Simulation summary

[PBE+D3(BJ)] ordered ZrBr₃.₅Cl₀.₅ (P1) (remark: doubtful): hole eff. mass (directional harmonic avg.) = 1.407 mₑ
[PBEsol] ZnCaCd₂Mg₂O₆ (Cm) (remark: doubtful): hole eff. mass (directional harmonic avg.) = 2.457 mₑ